Relaxed structures from a DFT study of Y on Mg's site in Mg3CdTe4 (P-43m)

They can include metastable forms and reference structures, such as a clean host or a free molecule. Learned potentials proposed many of the starting structures, and made any amorphous part.

A periodic cell (Cd6Mg17Te24Y, charge +1), relaxed in DD-RSH-CAM:
48
Lattice="6.4584 -6.4584 6.4584 6.4584 -6.4584 -6.4584 6.4584 12.9167 0" pbc="T T T"
Te 8.151 -4.912 -4.925
Te 11.273 -1.65 -4.83
Te 8.096 1.628 -4.825
Te 11.259 4.808 -4.828
Mg 9.744 0.041 -3.263
Mg 9.615 6.399 -3.265
Mg 9.722 -6.5 -3.219
Y 6.438 -3.227 -3.236
Mg 6.465 3.22 -3.237
Mg 12.889 3.217 -3.241
Te 11.267 -4.805 -1.668
Te 4.824 1.62 -1.664
Te 14.529 4.823 -1.671
Te 8.176 -1.556 -1.557
Te 14.554 -1.647 -1.639
Te 11.286 1.642 -1.625
Te 8.079 4.791 -1.627
Te 11.18 7.998 -1.559
Cd 12.967 -6.4 -0.081
Mg 16.079 3.192 -0.057
Mg 3.27 3.251 -0.053
Mg 9.744 -3.251 0.046
Mg 16.138 -3.244 -0.014
Cd 12.92 -0.017 -0.015
Mg 9.682 3.217 -0.001
Cd 6.447 6.446 -0.016
Mg 9.611 9.694 0.043
Cd 6.421 0.06 0.059
Cd 12.936 6.38 0.056
Te 11.186 -8.007 1.525
Te 8.071 -4.807 1.617
Te 4.814 -1.659 1.619
Te 11.299 -1.637 1.65
Te 14.542 1.631 1.629
Te 8.061 8.076 1.648
Te 8.103 1.641 1.655
Te 11.255 4.799 1.654
Mg 9.623 -6.419 3.239
Mg 6.442 -3.233 3.222
Mg 9.693 -0.011 3.225
Mg 6.467 3.245 3.219
Mg 12.888 3.194 3.22
Mg 9.665 6.45 3.224
Te 8.091 -1.655 4.8
Te 11.267 1.62 4.822
Te 14.546 4.791 4.788
Te 11.262 8.095 4.802
Cd 12.847 6.381 6.379

A periodic cell (Cd6Mg17Te24Y, net moment 1 μB), relaxed in DD-RSH-CAM:
48
Lattice="6.4584 -6.4584 6.4584 6.4584 -6.4584 -6.4584 6.4584 12.9167 0" pbc="T T T"
Cd 5.875 -5.833 -5.828
Te 8.451 -4.893 -4.907
Te 8.15 1.609 -4.841
Te 11.219 4.709 -4.795
Y 6.323 -3.464 -3.453
Mg 9.66 6.392 -3.25
Mg 9.812 -6.57 -3.189
Mg 9.715 -0.039 -3.242
Mg 12.913 3.187 -3.23
Te 11.324 -4.822 -1.661
Te 8.078 -1.696 -1.691
Te 14.555 -1.653 -1.656
Te 4.867 1.592 -1.728
Te 14.505 4.842 -1.666
Te 11.285 1.595 -1.638
Te 8.068 4.78 -1.638
Te 11.118 8.003 -1.487
Mg 16.161 -3.271 -0.077
Mg 16.099 3.207 -0.069
Mg 3.38 3.271 -0.118
Cd 12.977 -6.425 -0.04
Mg 9.706 -3.258 -0.034
Cd 6.449 -0.015 -0.025
Cd 12.941 -0.008 0.007
Mg 9.692 3.2 -0.029
Cd 6.475 6.476 -0.021
Mg 9.525 9.807 -0.022
Cd 12.908 6.412 0.073
Te 11.139 -7.962 1.523
Te 8.119 -4.832 1.612
Te 4.86 -1.698 1.593
Te 11.29 -1.671 1.603
Te 8.108 1.599 1.605
Te 14.567 1.636 1.642
Te 11.282 4.742 1.647
Te 4.865 4.825 1.617
Te 8.094 8.087 1.636
Mg 6.493 -3.254 3.195
Mg 12.95 -3.256 3.172
Mg 9.71 -0.026 3.193
Mg 6.491 3.214 3.186
Mg 9.685 6.411 3.182
Mg 9.546 -6.501 3.33
Mg 13.007 3.276 3.296
Te 11.222 8.133 4.716
Te 8.114 -1.657 4.797
Te 11.304 1.61 4.764
Te 14.351 4.985 4.973

A periodic cell (Cd6Mg17Te24Y, charge -1), relaxed in DD-RSH-CAM:
48
Lattice="6.4584 -6.4584 6.4584 6.4584 -6.4584 -6.4584 6.4584 12.9167 0" pbc="T T T"
Te 8.376 -4.891 -4.896
Te 11.28 4.627 -4.859
Te 8.131 1.583 -4.838
Y 6.24 -3.461 -3.43
Mg 9.864 6.525 -3.38
Mg 9.729 -0.053 -3.262
Mg 6.531 3.227 -3.266
Mg 9.753 -6.528 -3.199
Mg 12.922 3.194 -3.213
Te 11.33 -4.821 -1.674
Te 8.094 -1.69 -1.695
Te 14.565 -1.674 -1.659
Te 4.881 1.632 -1.709
Te 8.174 4.851 -1.734
Te 11.28 1.581 -1.648
Te 14.579 4.772 -1.622
Te 11.156 7.993 -1.364
Cd 12.977 -6.443 -0.062
Mg 16.162 -3.306 -0.055
Mg 3.346 3.237 -0.051
Mg 9.686 3.217 -0.072
Cd 6.523 6.451 -0.09
Mg 9.703 -3.272 -0.046
Cd 6.461 -0.017 -0.044
Cd 12.918 -0.041 -0.01
Mg 16.224 3.104 0.01
Mg 9.525 9.809 0.01
Cd 12.969 6.341 0.089
Cd 18.348 0.934 0.928
Te 11.13 -7.889 1.534
Te 8.12 -4.822 1.615
Te 11.285 -1.702 1.607
Te 4.849 -1.648 1.6
Te 8.118 1.609 1.586
Te 14.495 1.617 1.627
Te 11.273 4.711 1.641
Te 4.899 4.834 1.589
Te 8.063 8.074 1.626
Mg 9.673 6.409 3.146
Mg 6.457 -3.252 3.177
Mg 9.702 -0.042 3.178
Mg 6.495 3.214 3.176
Mg 9.552 -6.466 3.348
Mg 12.998 3.264 3.303
Te 11.247 8.069 4.64
Te 8.119 -1.68 4.79
Te 11.287 1.583 4.753
Te 14.396 4.947 4.936

A periodic cell (Cd6Mg17Te24Y, charge -2, net moment 1 μB), relaxed in DD-RSH-CAM:
48
Lattice="6.4584 -6.4584 6.4584 6.4584 -6.4584 -6.4584 6.4584 12.9167 0" pbc="T T T"
Te 8.449 -5.071 -4.892
Te 11.195 4.781 -4.825
Y 6.522 -3.191 -3.61
Mg 9.568 -0.083 -3.325
Mg 12.875 3.215 -3.279
Mg 12.83 -3.315 -3.205
Mg 9.662 6.459 -3.244
Mg 9.902 -6.514 -3.059
Te 14.546 -1.635 -1.741
Te 11.246 1.581 -1.714
Te 4.778 1.653 -1.659
Te 8.058 4.819 -1.658
Te 14.486 4.816 -1.699
Te 11.213 8.123 -1.628
Te 11.505 -4.971 -1.49
Te 8.136 -1.664 -1.512
Mg 9.812 -3.375 -0.061
Mg 16.141 -3.216 -0.108
Cd 12.913 -0.019 -0.073
Mg 9.691 3.213 -0.083
Mg 9.549 9.803 -0.109
Cd 6.404 0.031 -0.005
Mg 16.073 3.218 -0.042
Mg 3.141 3.332 -0.022
Cd 6.431 6.468 -0.033
Cd 12.896 6.466 -0.031
Cd 12.221 -12.12 0.709
Cd 13.911 -7.466 0.917
Te 10.917 -7.932 1.563
Te 8.09 -4.844 1.585
Te 14.608 -4.705 1.598
Te 4.793 -1.674 1.575
Te 11.324 -1.671 1.566
Te 14.506 1.608 1.607
Te 8.085 1.686 1.58
Te 4.864 4.816 1.614
Te 11.278 4.777 1.583
Te 8.073 8.117 1.575
Mg 6.471 -3.224 3.115
Mg 9.716 0.006 3.081
Mg 9.672 6.448 3.123
Mg 12.907 -3.27 3.197
Mg 12.992 3.293 3.252
Mg 9.472 -6.49 3.376
Te 8.142 -1.63 4.58
Te 11.281 1.632 4.731
Te 11.19 8.17 4.671
Te 14.268 4.967 4.994

A periodic cell (Cd6Mg17Te24Y, charge -3), relaxed in DD-RSH-CAM with forces of up to 0.15 eV/Å left:
48
Lattice="6.4584 -6.4584 6.4584 6.4584 -6.4584 -6.4584 6.4584 12.9167 0" pbc="T T T"
Te 8.38 -5.138 -4.855
Te 11.264 4.721 -4.836
Y 6.451 -3.227 -3.652
Mg 9.555 -0.113 -3.341
Mg 9.785 6.535 -3.33
Mg 12.856 -3.3 -3.201
Mg 12.926 3.223 -3.236
Mg 9.88 -6.502 -3.042
Te 14.577 -1.635 -1.729
Te 11.244 1.566 -1.738
Te 8.104 4.864 -1.731
Te 4.809 -4.806 -1.561
Te 4.737 1.74 -1.606
Te 14.62 4.701 -1.608
Te 11.511 -4.943 -1.5
Te 8.09 -1.672 -1.546
Mg 9.792 -3.356 -0.093
Mg 16.144 -3.229 -0.052
Cd 12.916 -0.013 -0.089
Mg 9.679 3.214 -0.139
Cd 12.975 6.387 -0.051
Cd 6.437 6.455 -0.087
Mg 9.566 9.791 -0.101
Cd 6.375 0.053 -0.041
Mg 9.883 -9.824 0.12
Mg 3.017 3.354 0.119
Cd 11.901 -11.901 0.91
Cd 13.911 -7.47 0.905
Te 11.314 -1.667 1.548
Te 8.079 1.699 1.548
Te 11.273 4.74 1.543
Te 8.04 8.109 1.546
Te 10.978 -7.785 1.598
Te 8.101 -4.839 1.56
Te 14.563 -4.722 1.62
Te 4.79 -1.642 1.563
Te 14.468 1.614 1.613
Te 4.893 4.822 1.614
Mg 6.446 -3.241 3.063
Mg 9.686 -0.002 3.059
Mg 9.666 6.442 3.054
Mg 12.884 -3.243 3.219
Mg 12.958 3.281 3.251
Mg 9.472 -6.43 3.416
Te 11.224 8.093 4.548
Te 8.123 -1.653 4.551
Te 11.236 1.617 4.73
Te 14.303 4.922 4.955

A periodic cell (Cd6Mg17Te24Y, net moment 1 μB), relaxed in DD-RSH-CAM with forces of up to 0.12 eV/Å left:
48
Lattice="6.4584 -6.4584 6.4584 6.4584 -6.4584 -6.4584 6.4584 12.9167 0" pbc="T T T"
Te 8.149 -4.931 -4.957
Te 11.251 -1.637 -4.842
Te 8.09 1.618 -4.842
Te 11.264 4.819 -4.844
Mg 9.697 -6.48 -3.248
Y 6.453 -3.224 -3.218
Mg 12.901 -3.187 -3.239
Mg 9.708 0.026 -3.24
Mg 6.467 3.198 -3.239
Mg 12.887 3.237 -3.241
Mg 9.646 6.412 -3.241
Te 11.24 -4.774 -1.692
Te 4.825 1.613 -1.666
Te 14.529 4.827 -1.672
Te 14.551 -1.639 -1.636
Te 11.282 1.649 -1.632
Te 8.079 4.782 -1.633
Te 8.172 -1.533 -1.531
Te 11.182 7.973 -1.532
Cd 12.905 -6.407 -0.091
Mg 3.246 3.223 -0.052
Mg 16.106 3.222 -0.052
Mg 9.713 -3.229 0.035
Mg 16.136 -3.242 -0.006
Cd 12.913 -0.008 -0.011
Mg 9.681 3.216 0.009
Cd 6.451 6.44 -0.012
Mg 9.641 9.672 0.034
Cd 6.451 0.052 0.052
Cd 12.908 6.388 0.053
Te 11.201 -8.002 1.505
Te 8.075 -4.815 1.627
Te 4.818 -1.656 1.626
Te 14.564 1.62 1.617
Te 11.305 -1.64 1.656
Te 8.094 1.668 1.682
Te 11.262 4.771 1.682
Te 8.054 8.079 1.655
Mg 9.654 -6.449 3.211
Mg 6.445 -3.236 3.22
Mg 9.685 -0.012 3.221
Mg 12.911 3.167 3.22
Mg 9.674 6.453 3.223
Te 8.088 -1.647 4.797
Te 11.267 1.615 4.825
Te 14.571 4.756 4.765
Te 11.266 8.089 4.801
Cd 12.907 6.384 6.366

A periodic cell (Cd6Mg17Te24Y, charge +1), relaxed in HSE06:
48
Lattice="6.4584 -6.4584 6.4584 6.4584 -6.4584 -6.4584 6.4584 12.9167 0" pbc="T T T"
Te 8.145 -4.915 -4.927
Te 11.277 -1.648 -4.832
Te 8.091 1.626 -4.827
Te 11.261 4.809 -4.829
Mg 9.743 0.04 -3.264
Mg 9.618 6.4 -3.264
Mg 9.72 -6.499 -3.219
Y 6.439 -3.226 -3.235
Mg 6.466 3.222 -3.236
Mg 12.891 3.215 -3.24
Te 11.269 -4.808 -1.666
Te 4.824 1.619 -1.662
Te 14.527 4.825 -1.667
Te 8.172 -1.553 -1.555
Te 14.553 -1.645 -1.636
Te 11.288 1.637 -1.623
Te 8.079 4.795 -1.625
Te 11.186 7.998 -1.556
Cd 12.966 -6.401 -0.08
Mg 16.081 3.191 -0.056
Mg 3.269 3.252 -0.051
Mg 9.743 -3.251 0.045
Mg 16.138 -3.245 -0.014
Cd 12.922 -0.017 -0.015
Mg 9.682 3.216 -0.003
Cd 6.447 6.446 -0.016
Mg 9.61 9.694 0.041
Cd 6.42 0.061 0.058
Cd 12.937 6.38 0.055
Te 11.19 -8.005 1.524
Te 8.069 -4.809 1.614
Te 4.815 -1.655 1.615
Te 11.301 -1.635 1.646
Te 14.541 1.629 1.627
Te 8.06 8.072 1.644
Te 8.101 1.638 1.652
Te 11.257 4.801 1.65
Mg 9.623 -6.419 3.239
Mg 6.442 -3.232 3.221
Mg 9.693 -0.012 3.224
Mg 6.468 3.244 3.22
Mg 12.888 3.194 3.22
Mg 9.666 6.45 3.224
Te 8.088 -1.651 4.803
Te 11.27 1.617 4.824
Te 14.542 4.796 4.791
Te 11.266 8.093 4.804
Cd 12.844 6.381 6.38

A periodic cell (Cd6Mg17Te24Y, atomic moments summing to 0.5 μB), relaxed in HSE06:
48
Lattice="6.4584 -6.4584 6.4584 6.4584 -6.4584 -6.4584 6.4584 12.9167 0" pbc="T T T"
Cd 5.844 -5.803 -5.795
Te 8.449 -4.897 -4.911
Te 8.148 1.606 -4.842
Te 11.222 4.71 -4.799
Y 6.326 -3.468 -3.459
Mg 9.662 6.39 -3.251
Mg 9.812 -6.572 -3.187
Mg 9.712 -0.042 -3.24
Mg 12.915 3.185 -3.231
Te 11.323 -4.824 -1.658
Te 8.067 -1.695 -1.69
Te 14.553 -1.652 -1.656
Te 4.867 1.587 -1.729
Te 14.502 4.844 -1.664
Te 11.286 1.593 -1.638
Te 8.067 4.785 -1.634
Te 11.127 8.002 -1.488
Mg 16.161 -3.273 -0.079
Mg 16.099 3.206 -0.071
Mg 3.381 3.272 -0.12
Cd 12.977 -6.423 -0.04
Mg 9.703 -3.255 -0.036
Cd 6.446 -0.014 -0.024
Cd 12.941 -0.008 0.004
Mg 9.693 3.201 -0.029
Cd 6.475 6.477 -0.018
Mg 9.526 9.807 -0.03
Cd 12.91 6.412 0.074
Te 11.145 -7.963 1.52
Te 8.118 -4.835 1.61
Te 4.861 -1.698 1.589
Te 11.292 -1.669 1.6
Te 8.106 1.594 1.601
Te 14.565 1.632 1.637
Te 11.289 4.742 1.645
Te 4.866 4.827 1.616
Te 8.096 8.085 1.632
Mg 6.494 -3.253 3.195
Mg 12.95 -3.255 3.174
Mg 9.713 -0.025 3.192
Mg 6.491 3.213 3.185
Mg 9.687 6.41 3.181
Mg 9.545 -6.508 3.329
Mg 13.014 3.275 3.297
Te 11.228 8.128 4.721
Te 8.112 -1.651 4.8
Te 11.31 1.607 4.767
Te 14.348 4.988 4.975

A periodic cell (Cd6Mg17Te24Y, charge -1), relaxed in HSE06:
48
Lattice="6.4584 -6.4584 6.4584 6.4584 -6.4584 -6.4584 6.4584 12.9167 0" pbc="T T T"
Te 8.37 -4.895 -4.899
Te 11.291 4.634 -4.866
Te 8.129 1.581 -4.84
Y 6.243 -3.462 -3.434
Mg 9.864 6.521 -3.383
Mg 9.728 -0.054 -3.26
Mg 6.531 3.229 -3.265
Mg 9.752 -6.527 -3.198
Mg 12.922 3.193 -3.215
Te 11.333 -4.824 -1.671
Te 8.09 -1.691 -1.693
Te 14.565 -1.671 -1.656
Te 4.882 1.628 -1.71
Te 8.172 4.856 -1.734
Te 11.283 1.581 -1.647
Te 14.577 4.773 -1.62
Te 11.163 7.993 -1.369
Cd 12.98 -6.443 -0.062
Mg 16.163 -3.305 -0.053
Mg 9.684 3.218 -0.073
Cd 6.524 6.45 -0.09
Mg 9.703 -3.272 -0.046
Cd 6.461 -0.017 -0.044
Cd 12.916 -0.042 -0.011
Mg 16.223 3.103 0.008
Mg 3.349 3.236 -0.048
Mg 9.526 9.807 0.002
Cd 12.969 6.34 0.087
Cd 18.325 0.959 0.951
Te 11.134 -7.89 1.53
Te 8.117 -4.826 1.612
Te 11.284 -1.699 1.606
Te 4.848 -1.646 1.595
Te 8.116 1.605 1.584
Te 14.493 1.612 1.623
Te 11.277 4.711 1.638
Te 4.902 4.836 1.589
Te 8.063 8.073 1.621
Mg 9.675 6.409 3.145
Mg 6.454 -3.252 3.175
Mg 9.702 -0.041 3.181
Mg 6.497 3.214 3.177
Mg 9.551 -6.472 3.347
Mg 13.003 3.264 3.303
Te 11.252 8.063 4.647
Te 8.117 -1.681 4.794
Te 11.292 1.583 4.758
Te 14.392 4.951 4.94

A periodic cell (Cd6Mg17Te24Y, atomic moments summing to 0.6 μB), relaxed in HSE06 with forces of up to 0.16 eV/Å left:
48
Lattice="6.4584 -6.4584 6.4584 6.4584 -6.4584 -6.4584 6.4584 12.9167 0" pbc="T T T"
Te 8.139 -4.926 -4.949
Te 11.252 -1.634 -4.845
Te 8.087 1.616 -4.842
Te 11.266 4.822 -4.846
Mg 9.695 -6.479 -3.246
Y 6.454 -3.224 -3.217
Mg 12.901 -3.186 -3.239
Mg 9.705 0.024 -3.24
Mg 6.466 3.2 -3.238
Mg 12.887 3.237 -3.242
Mg 9.648 6.414 -3.242
Te 11.242 -4.775 -1.692
Te 4.824 1.613 -1.665
Te 14.529 4.826 -1.667
Te 14.551 -1.638 -1.634
Te 11.284 1.645 -1.63
Te 8.08 4.786 -1.631
Te 8.162 -1.538 -1.534
Te 11.192 7.978 -1.537
Cd 12.904 -6.409 -0.09
Mg 3.244 3.223 -0.05
Mg 16.111 3.222 -0.05
Mg 9.71 -3.232 0.032
Mg 16.136 -3.243 -0.005
Cd 12.914 -0.009 -0.011
Cd 6.448 0.051 0.05
Mg 9.681 3.215 0.01
Cd 6.451 6.44 -0.013
Mg 9.643 9.672 0.031
Cd 12.909 6.389 0.051
Te 11.212 -8.007 1.513
Te 8.073 -4.818 1.627
Te 4.817 -1.652 1.625
Te 14.562 1.618 1.612
Te 11.305 -1.64 1.651
Te 8.091 1.665 1.681
Te 11.264 4.773 1.679
Te 8.053 8.077 1.651
Mg 9.654 -6.45 3.212
Mg 6.445 -3.234 3.22
Mg 9.686 -0.013 3.221
Mg 12.912 3.167 3.219
Mg 9.675 6.453 3.224
Te 8.087 -1.644 4.8
Te 11.27 1.614 4.826
Te 14.57 4.758 4.766
Te 11.269 8.088 4.802
Cd 12.909 6.387 6.366

A periodic cell (Cd6Mg17Te24Y, charge -3), relaxed in HSE06 with forces of up to 0.15 eV/Å left:
48
Lattice="6.4584 -6.4584 6.4584 6.4584 -6.4584 -6.4584 6.4584 12.9167 0" pbc="T T T"
Te 8.375 -5.14 -4.861
Te 11.27 4.728 -4.841
Y 6.451 -3.228 -3.663
Mg 9.551 -0.116 -3.341
Mg 9.787 6.537 -3.33
Mg 12.853 -3.301 -3.199
Mg 12.925 3.223 -3.236
Mg 9.879 -6.496 -3.043
Te 14.578 -1.633 -1.728
Te 11.246 1.561 -1.74
Te 8.104 4.869 -1.73
Te 4.819 -4.803 -1.565
Te 4.737 1.737 -1.607
Te 14.62 4.704 -1.609
Te 11.514 -4.948 -1.496
Te 8.079 -1.677 -1.548
Mg 9.791 -3.356 -0.1
Cd 12.916 -0.014 -0.089
Mg 9.679 3.214 -0.141
Cd 12.974 6.387 -0.054
Cd 6.439 6.456 -0.085
Mg 9.569 9.791 -0.107
Mg 16.143 -3.229 -0.048
Cd 6.374 0.054 -0.043
Mg 9.879 -9.824 0.12
Mg 3.02 3.354 0.12
Cd 11.886 -11.879 0.932
Cd 13.924 -7.491 0.925
Te 11.312 -1.667 1.545
Te 8.078 1.697 1.548
Te 11.275 4.742 1.541
Te 8.042 8.111 1.544
Te 10.981 -7.786 1.592
Te 8.101 -4.842 1.556
Te 14.557 -4.73 1.615
Te 4.791 -1.637 1.561
Te 14.466 1.61 1.609
Te 4.894 4.825 1.614
Mg 6.447 -3.24 3.062
Mg 9.685 -0.004 3.061
Mg 9.669 6.445 3.056
Mg 12.886 -3.243 3.219
Mg 12.96 3.28 3.25
Mg 9.473 -6.436 3.415
Te 8.119 -1.65 4.558
Te 11.23 8.093 4.556
Te 11.238 1.617 4.734
Te 14.3 4.924 4.956

A periodic cell (Cd6Mg17Te24Y, charge -2, atomic moments summing to 0.5 μB), relaxed in HSE06:
48
Lattice="6.4584 -6.4584 6.4584 6.4584 -6.4584 -6.4584 6.4584 12.9167 0" pbc="T T T"
Te 8.442 -5.071 -4.899
Te 11.2 4.785 -4.831
Y 6.518 -3.19 -3.614
Mg 9.567 -0.079 -3.324
Mg 12.876 3.214 -3.281
Mg 12.827 -3.315 -3.206
Mg 9.666 6.46 -3.244
Mg 9.898 -6.51 -3.059
Te 14.543 -1.631 -1.742
Te 4.78 1.648 -1.66
Te 11.25 1.579 -1.713
Te 8.059 4.822 -1.657
Te 14.481 4.819 -1.697
Te 11.221 8.12 -1.627
Te 11.506 -4.973 -1.49
Te 8.13 -1.664 -1.514
Mg 9.811 -3.375 -0.067
Mg 16.139 -3.215 -0.109
Cd 12.912 -0.021 -0.072
Mg 9.692 3.212 -0.083
Mg 9.554 9.804 -0.114
Cd 6.404 0.032 -0.008
Mg 16.072 3.217 -0.042
Mg 3.144 3.333 -0.028
Cd 6.431 6.468 -0.034
Cd 12.897 6.464 -0.027
Cd 12.197 -12.094 0.734
Cd 13.933 -7.49 0.943
Te 10.922 -7.93 1.554
Te 8.087 -4.843 1.583
Te 14.6 -4.711 1.592
Te 4.796 -1.668 1.574
Te 11.323 -1.67 1.563
Te 14.505 1.603 1.605
Te 8.083 1.682 1.578
Te 4.863 4.819 1.612
Te 11.283 4.776 1.584
Te 8.073 8.117 1.569
Mg 6.472 -3.221 3.117
Mg 9.715 0.004 3.083
Mg 9.672 6.449 3.12
Mg 12.909 -3.268 3.197
Mg 12.996 3.29 3.253
Mg 9.473 -6.494 3.372
Te 8.133 -1.623 4.59
Te 11.283 1.629 4.734
Te 11.194 8.167 4.676
Te 14.272 4.966 4.992

A periodic cell (Cd6Mg17Te24Y, charge +1), relaxed in DD-RSH-CAM:
48
Lattice="6.4584 -6.4584 6.4584 6.4584 -6.4584 -6.4584 6.4584 12.9167 0" pbc="T T T"
Te 8.184 -4.906 -4.915
Te 11.28 -1.654 -4.838
Te 8.117 1.644 -4.806
Te 11.233 4.795 -4.82
Mg 9.746 0.025 -3.269
Mg 9.593 6.387 -3.264
Mg 9.74 -6.507 -3.214
Y 6.453 -3.237 -3.241
Mg 6.463 3.223 -3.232
Mg 12.887 3.227 -3.245
Te 11.302 -4.836 -1.661
Te 4.85 1.588 -1.663
Te 14.536 4.821 -1.68
Te 8.183 -1.578 -1.559
Te 14.516 -1.617 -1.634
Te 11.249 1.674 -1.649
Te 8.041 4.818 -1.615
Te 11.164 8.01 -1.589
Mg 3.303 3.235 -0.069
Mg 16.086 3.184 -0.071
Cd 13.013 -6.413 -0.031
Mg 9.773 -3.27 0.034
Mg 16.108 -3.223 -0.033
Cd 12.881 0.062 -0.01
Mg 9.652 3.237 -0.007
Cd 12.935 6.416 0.015
Cd 6.411 6.521 -0.007
Mg 9.604 9.688 0.03
Cd 6.408 0 0.102
Te 11.194 -8.029 1.53
Te 8.094 -4.814 1.61
Te 4.801 -1.706 1.643
Te 11.304 -1.638 1.64
Te 8.101 1.632 1.649
Te 14.548 1.652 1.637
Te 11.258 4.812 1.628
Te 8.069 8.09 1.659
Mg 9.633 -6.428 3.242
Mg 6.457 -3.264 3.229
Mg 9.69 -0.023 3.212
Mg 6.471 3.239 3.217
Mg 12.882 3.216 3.211
Mg 9.664 6.436 3.223
Te 8.106 -1.673 4.8
Te 11.236 1.65 4.795
Te 14.539 4.798 4.794
Te 11.272 8.071 4.809
Cd 12.855 6.376 6.441

A periodic cell (Cd6Mg17Te24Y, atomic moments summing to 0.5 μB), relaxed in DD-RSH-CAM:
48
Lattice="6.4584 -6.4584 6.4584 6.4584 -6.4584 -6.4584 6.4584 12.9167 0" pbc="T T T"
Cd 5.871 -5.853 -5.85
Te 8.466 -4.909 -4.913
Te 8.157 1.616 -4.822
Te 11.197 4.706 -4.793
Y 6.333 -3.489 -3.463
Mg 9.833 -6.565 -3.187
Mg 9.719 -0.047 -3.245
Mg 12.907 3.202 -3.236
Mg 9.637 6.38 -3.246
Te 8.109 -1.739 -1.706
Te 4.902 1.558 -1.712
Te 11.246 1.638 -1.656
Te 14.523 4.836 -1.681
Te 11.356 -4.849 -1.645
Te 14.521 -1.623 -1.646
Te 8.031 4.809 -1.62
Te 11.099 8.011 -1.504
Mg 16.127 -3.25 -0.079
Mg 3.411 3.245 -0.117
Mg 16.101 3.204 -0.067
Cd 13.026 -6.458 -0.015
Mg 9.739 -3.28 -0.029
Cd 6.497 -0.089 -0.013
Cd 12.893 0.071 0.005
Mg 9.662 3.227 -0.022
Cd 12.92 6.431 0.02
Cd 6.425 6.544 -0.01
Mg 9.521 9.808 -0.018
Te 11.148 -7.976 1.532
Te 8.131 -4.841 1.608
Te 4.862 -1.72 1.604
Te 11.296 -1.665 1.604
Te 8.108 1.594 1.609
Te 4.869 4.822 1.621
Te 11.286 4.764 1.627
Te 8.09 8.1 1.645
Te 14.564 1.653 1.652
Mg 6.502 -3.273 3.196
Mg 12.945 -3.253 3.186
Mg 9.709 -0.031 3.19
Mg 6.492 3.21 3.195
Mg 9.672 6.4 3.178
Mg 9.559 -6.498 3.338
Mg 12.995 3.297 3.29
Te 11.269 1.647 4.75
Te 11.209 8.131 4.705
Te 8.14 -1.688 4.795
Te 14.355 4.987 4.972

A periodic cell (Cd6Mg17Te24Y, charge -1), relaxed in DD-RSH-CAM:
48
Lattice="6.4584 -6.4584 6.4584 6.4584 -6.4584 -6.4584 6.4584 12.9167 0" pbc="T T T"
Te 8.399 -4.878 -4.885
Te 11.252 4.631 -4.866
Te 8.135 1.589 -4.834
Y 6.259 -3.456 -3.411
Mg 9.846 6.519 -3.372
Mg 9.735 -0.056 -3.28
Mg 6.516 3.221 -3.271
Mg 9.767 -6.524 -3.199
Mg 12.912 3.21 -3.232
Te 8.157 4.848 -1.75
Te 11.362 -4.852 -1.663
Te 8.131 -1.706 -1.698
Te 14.527 -1.644 -1.657
Te 4.909 1.601 -1.697
Te 11.245 1.619 -1.673
Te 14.582 4.771 -1.637
Te 11.167 7.981 -1.364
Mg 9.737 -3.29 -0.054
Mg 16.129 -3.286 -0.071
Mg 3.371 3.22 -0.062
Mg 9.66 3.235 -0.071
Cd 6.523 6.47 -0.124
Cd 13.005 -6.488 -0.022
Cd 6.486 -0.083 -0.016
Cd 12.867 0.032 -0.01
Mg 16.219 3.102 -0.003
Mg 9.522 9.798 -0.006
Cd 13.014 6.344 0.114
Cd 18.356 0.958 0.981
Te 11.12 -7.909 1.543
Te 8.146 -4.807 1.626
Te 4.837 -1.678 1.611
Te 11.281 -1.694 1.602
Te 8.113 1.609 1.586
Te 14.496 1.636 1.631
Te 11.261 4.726 1.631
Te 4.906 4.835 1.574
Te 8.054 8.081 1.619
Mg 9.66 6.413 3.147
Mg 6.452 -3.273 3.187
Mg 9.694 -0.043 3.173
Mg 6.488 3.215 3.177
Mg 12.983 3.281 3.293
Mg 9.562 -6.463 3.355
Te 11.264 1.604 4.74
Te 11.246 8.052 4.656
Te 8.132 -1.702 4.784
Te 14.4 4.944 4.925

A periodic cell (Cd6Mg17Te24Y, charge -2, atomic moments summing to 0.5 μB), relaxed in DD-RSH-CAM with forces of up to 0.10 eV/Å left:
48
Lattice="6.4584 -6.4584 6.4584 6.4584 -6.4584 -6.4584 6.4584 12.9167 0" pbc="T T T"
Cd 5.756 -5.697 -5.731
Te 8.462 -5.075 -4.893
Te 11.162 4.764 -4.815
Y 6.514 -3.218 -3.617
Mg 9.571 -0.078 -3.337
Mg 12.869 3.235 -3.271
Mg 12.833 -3.313 -3.214
Mg 9.646 6.453 -3.231
Mg 9.913 -6.517 -3.066
Te 14.525 -1.616 -1.741
Te 4.807 1.628 -1.66
Te 11.227 1.607 -1.718
Te 14.491 4.826 -1.7
Te 8.026 4.846 -1.643
Te 11.211 8.112 -1.622
Te 11.519 -4.977 -1.503
Te 8.173 -1.706 -1.544
Mg 9.844 -3.384 -0.057
Mg 16.104 -3.21 -0.111
Cd 12.917 0.043 -0.063
Mg 9.66 3.229 -0.087
Mg 16.073 3.222 -0.052
Mg 9.553 9.807 -0.116
Cd 6.452 -6.45 -0.004
Cd 6.442 -0.041 -0.033
Mg 3.169 3.314 -0.033
Cd 6.409 6.541 -0.01
Cd 13.888 -7.491 0.9
Te 10.902 -7.953 1.575
Te 8.111 -4.839 1.59
Te 14.595 -4.714 1.598
Te 4.801 -1.692 1.577
Te 11.34 -1.66 1.559
Te 14.517 1.636 1.624
Te 8.08 1.671 1.57
Te 4.867 4.823 1.609
Te 11.259 4.781 1.584
Te 8.079 8.147 1.593
Mg 6.478 -3.238 3.12
Mg 9.716 0.001 3.075
Mg 9.664 6.451 3.13
Mg 12.911 -3.265 3.199
Mg 12.98 3.311 3.254
Mg 9.484 -6.488 3.378
Te 8.166 -1.656 4.571
Te 11.255 1.659 4.722
Te 11.193 8.162 4.679
Te 14.274 4.971 4.99
